CoTiVO₄ (Cm) was studied in DFT (r2SCAN), where its mean distance from the Co site to its 3 nearest neighbours equals 1.988 Å.